Calculated properties

- zinc blende ZnSe [F-43m], hydrogen interstitial next to lithium replacing zinc (H_i–Li_Zn), charge 0, atom: Li with 3 Se at 2.39 to 2.40 Å, part of the defect: PBEsol ΔSCF on r2SCAN geometries (remark: such values missed their lab check, which had only other elements) Li 1s core-level shift with respect to Li_Zn in the -1 charge state 0.93 eV
- Ge(100)-(2×1):Cl (one Cl per dimer atom) with 12.5 O per nm² adsorbed, simulation cell with a 1.28 nm² cross-section parallel to the surface: HSE06//r2SCAN+rVV10 (remark: a rebuilt layer, which a real surface needn't reach; r2SCAN+rVV10 missed its lab check on level shifts) shift of the vacuum level from the unmodified surface, relative to the potential deep in the slab -0.16 eV
- O vacancy with 2 H atoms added near the interface between HfO2 and GaN(0001), a-HfO2/GaN(0001) Ga-face, interface 1, 0.8 Å into the a-HfO2: HISS (remark: one site in one model; shallow levels aren't counted; the passivant doesn't stay bonded at the defect; includes a wider rearrangement of the stack) stable charge state q at E_F = E_V (GaN) 4 e, equilibrium charge state with E_F at the conduction band edge of GaN 0.00 e
- cubic platinum dialuminide (PtAl2) [Fm-3m], CaF2-type, under pure shear stress on (001) along [110]: r2SCAN Cauchy shear stress τ under 1.4% shear deformation 0.71 GPa, Cauchy shear stress τ under 3.5% shear deformation 1.69 GPa, Cauchy shear stress τ under 7% shear deformation 3.46 GPa